Simulation summary

We ran PBE on Li<sub>2</sub>ScCu<sub>2</sub>Al [P3m1, trigonal] and found that its volume is 15.7 Å³/atom.